Calculated properties

1. amorphous Ga-Zn oxide (Ga:Zn = 2:1), O atom (bonded to 3 Ga at 1.84 to 1.93 Å), defect-free, quenched sample 8: r2SCAN (remark: such values missed their lab check; a learned potential made the glass) C_Q(¹⁷O) 5.12 MHz, quadrupole asymmetry parameter η 0.60
2. polar orthorhombic Hf0.5Zr0.5O2 (space group Pca2_1) with 9.38% of the cations replaced by Y and 9.38% by V, zero external stress, random alloy modelled by one Hf13Zr13Y3V3O64 SQS: r2SCAN+rVV10 (remark: the polar phase is strongly distorted) average Bader charge of Y 2.25 e, average Bader charge of Hf 2.73 e, average Bader charge of Zr 2.69 e, average Bader charge of V 2.36 e, average Bader charge of O -1.32 e
3. rutile (titania), platinum-on-titanium substitution, net magnetization 2 μB (q = +2), 1 μB (q = +1): r2SCAN (remark: the spin is unsure; depends on the cell's size; the host itself traps this carrier about as well; this method missed its lab check) ε(+2/+1) − E_v 0.10 eV, E_c − ε(+2/+1) 2.12 eV
4. divanadium nitride in No. 162, rhodium-on-nitrogen substitution, most stable of the symmetry-inequivalent sites: RPBE on r2SCAN geometries (remark: not checked against measurements) solution energy of Rh relative to bulk Rh and N2 5.43 eV
5. amorphous oxide with a metal composition of In:Ga:Zn = 3:1:1, Ga atom (with a share of the trapped electrons; neighbours O at 1.91, 1.91 and 2.01 Å; nearest metal In at 2.86 Å; 1.44 Å from the defect) at an O vacancy with one H 2.9 Å away (charge -1; as H on metal; the missing O was bonded to 2 In, 1 Ga and 1 Zn; the metals nearest to the vacant site are Ga at 1.4 Å, In at 2.0 Å, In at 2.2 Å, Zn at 2.4 Å and Ga at 3.2 Å): r2SCAN (remark: not checked against measurements; a learned potential made the glass; the structure isn't a minimum in HSE06; it may ionize in a larger cell; metals trap two of the electrons, and in HSE06 such forms are almost never as stable as charge +1; without the cell's charged background, about 0.2 eV higher per unit of positive charge; with the core hole its sign may differ) initial-state Ga 1s core-level binding energy shift relative to the Ga average in the defect-free film 0.18 eV, initial-state contribution to the Ga 1s binding energy shift, referenced to the same atom with no defect present 0.00 eV
6. bare (0001) face of Co, recoil ejection of Co from the surface, outermost Co pushed directly away from the surface along its normal, 9 Co-Co bonds holding it, 0.63 nm² cell at 0 K: PBEsol on r2SCAN geometries (remark: the same calculation in r2SCAN missed its lab check on differences between elements' cohesive energies) neutral Co removal energy at frozen geometry 7.31 eV
7. unmodified aluminum (111), ordered monolayer of the phosphonic acid C4H11O3P (R-PO(OH)2 → RPO3* + H2, R = butyl), grafting density 4.84 molecules/nm², 1 per simulation cell: BEEF-vdW on rev-vdW-DF2 geometries (remark: not checked against measurements) bare-substrate work function 4.32 eV
8. C-type yttria, antimony-on-yttrium substitution, minimum-energy configuration at every charge state: HSE06 (remark: its two charges lie on unlike sites or axes; not checked against measurements) ε(0/-2) − E_v 4.50 eV, dε(0/-2)/dP, referenced to the VBM 38 meV/GPa, shift per unit pressure of the (0/-2) trap depth measured from the conduction band edge, E_C − E_T -9 meV/GPa
9. one Cl atom replacing one O atom in amorphous In-Ga-Zn oxide (In:Ga:Zn atomic ratio 1:1:2), where the host O had one 1.97 Å bond to Zn and three bonds to In of 2.12, 2.17 and 2.30 Å: HSE06 (remark: a learned potential made the glass; not checked against measurements; one site in one model; includes a lasting rearrangement of the glass) Fermi level, counted upwards from the conduction band minimum, at which the ion takes two electrons and parts into a neutral O vacancy and a distant ion (charge +1) 0.18 eV
10. bare Ru(0001), band of the umbrella of CH3 bonded to N (mixed with the antisymmetric deformation of CH3 bonded to N; 7 modes per cell) at the reacting site after the step Ti(NMe2)4 → Ti(NMe2)3* + NMe2*, 1.0 nm² cell: r2SCAN+rVV10 (remark: the product may have lower forms) contribution of the assigned motion to the band 80 %
11. V_N–F complex near the HfO2/GaN(0001) interface, at a depth of 1.5 Å in GaN, measured from interface 1 between its Ga face (0001) and HfO2: HSE06 (remark: one site in one model; includes a wider rearrangement of the stack; its depth differs with its charge; not checked against measurements) E_b(F) at constant q = 0 (vs. free F atom, E_b > 0 means bound) 5.17 eV
12. hydroxylated monoclinic ZrO2(-111) surface bearing 4.5 bridging OH per nm², reaction O-H* + AlEt3 → O-AlEt2* + C2H6 (first ligand exchange), lateral cell size 1.33 nm²: RPBE//r2SCAN+rVV10 (remark: not checked against measurements; includes a rearrangement of the surface) reactant E_ad (negative for exothermic adsorption) -0.40 eV
13. atomic H adsorbed on Si-terminated tetragonal WSi2(112) precovered with 6.4 CH per nm², 1.24 nm² cell: rev-vdW-DF2 (remark: the surface itself rearranges) net charge of the adsorbed species by Bader analysis -0.64 e, ΔΦ_ads 0.13 eV, highest adsorbate normal-mode frequency (harmonic approximation) 1965 cm-1
14. an extra In atom in amorphous W50Si20N30, relaxed from the largest voids, mean over sites: RPBE on r2SCAN geometries (remark: not checked against measurements; a learned potential made the glass; an estimate, as the glass settled further at some sites; the glass settled further at some sites) solution energy referenced to bulk In 1.40 eV
15. amorphous In-Zn oxide (In:Zn = 1:1), O atom (bonded to 2 In and 2 Zn; 3.25 Å from the defect) at interstitial H (charge -1; as a hydroxyl; nearest metals In at 2.5 Å, In at 2.5 Å, In at 2.7 Å, Zn at 2.8 Å and In at 2.9 Å): LAK on r2SCAN geometries (remark: such values missed their lab check; a learned potential made the glass; it may ionize in a larger cell; metals trap two of the electrons, and in HSE06 such forms are almost never as stable as charge +1) C_Q(¹⁷O) 2.29 MHz
16. ZrB2 in P6/mmm, AlB2-type structure, in tension along [2-1-10], other stresses relaxed: r2SCAN (remark: past the first instability in r2SCAN) spacing of the B-B neighbours stretched most by the load at 27.5% strain in tension 2.256 Å, spacing of the B-B neighbours stretched most by the load at 30% strain in tension 2.291 Å, spacing of the B-B neighbours stretched most by the load at 32.5% strain in tension 2.326 Å